Simulation summary

[DFT (r2SCAN)] Ag4Mg2CaSr (space group Pmm2, #25): mean Mg–neighbor distance (6 nearest neighbors) = 2.817 angstrom